{"formula": "TaNbP2", "sg": "P-6m2", "case": "(11-20) surface, 10.0 Å film", "xc": "DFT-r2SCAN", "density of states within about 0.2 eV of the Fermi energy [states/eV per atom]": 0.433}